Computed values

Calculations on Mo2Co in #225 (at 16 GPa) with AM05 yield an atomic volume of 14 Å3/atom.

Calculations on Mg3Bi in #221 with PBEsol (remark: doubtful) yield a transverse elastic wave velocity in the polycrystal of 1.473 km s⁻¹ and a θD from the mean sound velocity of 172.3 K.

Calculations on Pb2SiO4 in #139 with PBE (remark: doubtful: the cell is unstable against strain in DFT) yield a single-crystal elastic constant C11 of 159.4 GPa, a single-crystal elastic constant C12 of 85.70 GPa, a single-crystal elastic constant C13 of 41.03 GPa, a single-crystal elastic constant C33 of 53.34 GPa and a single-crystal elastic constant C44 of -6.46 GPa.

With PBE, we obtain for Ti5MnSn5 in Immm a lattice parameter a of 5.745 Å, a lattice parameter b of 9.117 Å and a c lattice constant of 16.47 Å.